Computed values

crystal	space group	method	result
LiCaAsO4	P31c	DFT-r2SCAN	maximum longitudinal piezoelectric stress coefficient 0.41 C/m²; largest d_33 over all crystal orientations 6.3 pC/N; highest longitudinal piezoelectric g constant 65.6 mV m/N; maximum shear piezoelectric coefficient 12.4 pC/N; hydrostatic piezoelectric coefficient d_h 1.3 pC/N; max. k_t² 1.7 %
sodium tin chloride (NaSnCl3)	R3c	DFT-r2SCAN	maximum longitudinal piezoelectric stress coefficient 0.66 C/m²; largest d_33 over all crystal orientations 50.7 pC/N; highest longitudinal piezoelectric g constant 559.5 mV m/N; maximum shear piezoelectric coefficient 81.7 pC/N; hydrostatic piezoelectric coefficient d_h 66.5 pC/N; max. k_t² 34.8 %
t-FeLiO2	Pna2_1	r2SCAN+U	maximum longitudinal piezoelectric stress coefficient 0.81 C/m²; largest d_33 over all crystal orientations 9.4 pC/N; maximum shear piezoelectric coefficient 11.7 pC/N; hydrostatic piezoelectric coefficient d_h 1.0 pC/N; minimum principal piezoelectric strain coefficient for a field along the polar axis -4.5 pC/N; max. clamped-film piezoelectric constant e31,f 0.68 C/m²
zinc zirconium titanium nitride (Zn8Zr7TiN16)	Pm	DFT-r2SCAN	maximum longitudinal piezoelectric stress coefficient 2.19 C/m²; largest d_33 over all crystal orientations 35.8 pC/N; highest longitudinal piezoelectric g constant 153.8 mV m/N; maximum shear piezoelectric coefficient 41.6 pC/N; hydrostatic piezoelectric coefficient d_h 9.8 pC/N; max. k_t² 17.8 %
ZnOHCl	Pna2_1	DFT-PBEsol	maximum longitudinal piezoelectric stress coefficient 0.26 C/m²; hydrostatic piezoelectric coefficient d_h 8.1 pC/N; max. k_t² 5.1 %; max. clamped-film piezoelectric constant e31,f 0.27 C/m²; largest ratio of the squared effective piezoelectric coefficient e31,f to the absolute permittivity 1.3 GPa
Zr2Be2Ba4NaB6O18Cl3	P4_2nm	DFT-r2SCAN	maximum longitudinal piezoelectric stress coefficient 1.31 C/m²; largest d_33 over all crystal orientations 25.5 pC/N; highest longitudinal piezoelectric g constant 224.3 mV m/N; maximum shear piezoelectric coefficient 27.2 pC/N; hydrostatic piezoelectric coefficient d_h 9.5 pC/N; max. k_t² 23.0 %
TiFeBiPbO6	R3	r2SCAN+U	maximum longitudinal piezoelectric stress coefficient 8.14 C/m²; hydrostatic piezoelectric coefficient d_h 29.6 pC/N
Zn(OH)2·H2O	P1	DFT-PBEsol	maximum longitudinal piezoelectric stress coefficient 0.59 C/m²; largest d_33 over all crystal orientations 15.0 pC/N; highest longitudinal piezoelectric g constant 271.8 mV m/N; maximum shear piezoelectric coefficient 24.5 pC/N; hydrostatic piezoelectric coefficient d_h 12.1 pC/N; max. k_t² 12.9 %
NaCr(SeO3)2	P3	r2SCAN+U	maximum longitudinal piezoelectric stress coefficient 0.63 C/m²; largest d_33 over all crystal orientations 8.1 pC/N; maximum shear piezoelectric coefficient 15.5 pC/N; hydrostatic piezoelectric coefficient d_h 8.7 pC/N; minimum principal piezoelectric strain coefficient for a field along the polar axis 2.1 pC/N; max. clamped-film piezoelectric constant e31,f 0.28 C/m²
TiFeBiBaO6	Pmc2_1	r2SCAN+U	maximum longitudinal piezoelectric stress coefficient 5.79 C/m²; largest d_33 over all crystal orientations 67.6 pC/N; maximum shear piezoelectric coefficient 132.3 pC/N; hydrostatic piezoelectric coefficient d_h 33.0 pC/N; minimum principal piezoelectric strain coefficient for a field along the polar axis -18.4 pC/N; max. clamped-film piezoelectric constant e31,f 4.35 C/m²
scandium titanium oxide (Sc4TiO8)	Amm2	DFT (LDA)	maximum longitudinal piezoelectric stress coefficient 1.09 C/m²; hydrostatic piezoelectric coefficient d_h 0.1 pC/N; max. k_t² 4.0 %; minimum principal piezoelectric strain coefficient for a field along the polar axis -1.5 pC/N
Zr2Be2Ba4NaB6O18ICl2	P4_2nm	DFT-r2SCAN	maximum longitudinal piezoelectric stress coefficient 1.47 C/m²; largest d_33 over all crystal orientations 22.4 pC/N; highest longitudinal piezoelectric g constant 184.4 mV m/N; maximum shear piezoelectric coefficient 22.8 pC/N; hydrostatic piezoelectric coefficient d_h 10.6 pC/N; max. k_t² 22.8 %
Ga5Mg5SrBa4Na5Se20	I-4	DFT-r2SCAN	maximum longitudinal piezoelectric stress coefficient 0.44 C/m²; largest d_33 over all crystal orientations 17.9 pC/N; highest longitudinal piezoelectric g constant 157.4 mV m/N; maximum shear piezoelectric coefficient 79.2 pC/N; hydrostatic piezoelectric coefficient d_h 0.0 pC/N; max. k_t² 3.5 %
CaGeN2	P212121	r2SCAN+U	maximum longitudinal piezoelectric stress coefficient 1.29 C/m²; largest d_33 over all crystal orientations 12.1 pC/N; highest longitudinal piezoelectric g constant 77.8 mV m/N; maximum shear piezoelectric coefficient 51.7 pC/N; hydrostatic piezoelectric coefficient d_h 0.0 pC/N; max. k_t² 5.8 %
HgSrSiS4	Pnn2	r2SCAN+rVV10	maximum longitudinal piezoelectric stress coefficient 0.19 C/m²; largest d_33 over all crystal orientations 4.0 pC/N; highest longitudinal piezoelectric g constant 29.7 mV m/N; maximum shear piezoelectric coefficient 8.3 pC/N; hydrostatic piezoelectric coefficient d_h 0.6 pC/N; max. k_t² 0.4 %
WMgYLiN4	Pc	DFT-PBEsol	maximum longitudinal piezoelectric stress coefficient 2.40 C/m²; largest d_33 over all crystal orientations 54.9 pC/N; highest longitudinal piezoelectric g constant 203.9 mV m/N; maximum shear piezoelectric coefficient 70.0 pC/N; hydrostatic piezoelectric coefficient d_h 17.6 pC/N; max. k_t² 29.5 %